## orthorhombic ordered Ge<sub>0.5</sub>Si<sub>0.5</sub>O<sub>2</sub> [Cmmm], neutral O vacancy defect (v<sub>O</sub>) (next to 1 Ge and 2 Si), under -1.5% of biaxial strain in the (001) plane ({001} on the underlying tetragonal axes), 24-atom cell
GGA-PBEsol results
mean outward NN displacement Δr around the defect: -0.166 angstrom
largest displacement of a host atom: 0.679 angstrom

## trigonal Cs<sub>5</sub>AgSe<sub>3</sub> [P31m], neutral Se vacancy defect (v<sub>Se</sub>), 27-atom cell
GGA-PBE results
mean outward NN displacement Δr around the defect: -2.373 angstrom
largest displacement of a host atom: 2.388 angstrom

## La2O2S [C2/m], neutral S vacancy, under +1.2% of biaxial strain in the (10-10) plane, 30-atom cell
GGA-PBEsol results
mean outward NN displacement Δr around the defect: 0.011 angstrom
largest displacement of a host atom: 0.023 angstrom

## rhombohedral InGa<sub>5</sub>N<sub>6</sub> [R3], neutral N vacancy defect (v<sub>N</sub>) (site 3 of 4), 24-atom cell
GGA-PBEsol results
mean outward NN displacement Δr around the defect: -0.085 angstrom
largest displacement of a host atom: 0.356 angstrom

## orthorhombic NaOH [Pbcm], neutral O vacancy defect (v<sub>O</sub>), 24-atom cell
GGA-PBEsol results
mean outward NN displacement Δr around the defect: -1.096 angstrom
largest displacement of a host atom: 1.105 angstrom

## InAlO3 [R3c], neutral In vacancy, 40-atom cell
GGA-PBE results
mean outward NN displacement Δr around the defect: 0.139 angstrom
largest displacement of a host atom: 0.194 angstrom

## trigonal TiSi<sub>5</sub>C<sub>6</sub> [P3m1], neutral Si-on-C antisite (Si<sub>C</sub>) (site 3 of 6), 48-atom cell
GGA-PBEsol results
mean outward NN displacement Δr around the defect: 0.238 angstrom
largest displacement of a host atom: 1.949 angstrom

## monoclinic Ba<sub>2</sub>SrTi<sub>3</sub>O<sub>9</sub> [Pm], neutral O vacancy defect (v<sub>O</sub>) (site 5 of 5), 30-atom cell
GGA-PBEsol results
mean outward NN displacement Δr around the defect: 0.070 angstrom
largest displacement of a host atom: 0.129 angstrom

## tetragonal PtInAl [I-4m2], neutral In vacancy defect (v<sub>In</sub>), under +3.6% of biaxial strain in the (001) plane, 24-atom cell
GGA-PBEsol results
mean outward NN displacement Δr around the defect: -0.056 angstrom
largest displacement of a host atom: 0.158 angstrom

## tetragonal PbSiGe<sub>2</sub> [P-4m2], neutral Ge vacancy defect (v<sub>Ge</sub>), 32-atom cell
GGA-PBEsol results
mean outward NN displacement Δr around the defect: -0.410 angstrom
largest displacement of a host atom: 0.674 angstrom

## trigonal MgCd<sub>2</sub>ZnS<sub>4</sub> [P3m1], neutral S vacancy defect (v<sub>S</sub>) (next to 1 Mg and 3 Zn), 32-atom cell
r²SCAN results
mean outward NN displacement Δr around the defect: -0.040 angstrom
largest displacement of a host atom: 0.769 angstrom

## ε-FeSi [P213], neutral Fe vacancy, 32-atom cell
GGA-PBEsol results
mean outward NN displacement Δr around the defect: -0.037 angstrom
largest displacement of a host atom: 0.190 angstrom

## Hf4ZrC5 [R-3m], neutral C vacancy (site 1 of 3), 30-atom cell
GGA-PBE results
mean outward NN displacement Δr around the defect: 0.104 angstrom
largest displacement of a host atom: 0.107 angstrom

## rhombohedral TiNiSi<sub>4</sub> [R-3m], neutral Si-on-Ti antisite (Si<sub>Ti</sub>), 24-atom cell
GGA-PBEsol results
mean outward NN displacement Δr around the defect: -0.014 angstrom
largest displacement of a host atom: 0.053 angstrom

## orthorhombic CsNbWO<sub>6</sub> [Imma], neutral W vacancy defect (v<sub>W</sub>), 36-atom cell
GGA-PBEsol results
mean outward NN displacement Δr around the defect: 0.433 angstrom
largest displacement of a host atom: 0.580 angstrom

## α-TiCl<sub>3</sub> [R-3], neutral Ti vacancy defect (v<sub>Ti</sub>), 32-atom cell
PBE+D3(BJ) results
mean outward NN displacement Δr around the defect: 0.051 angstrom
largest displacement of a host atom: 0.226 angstrom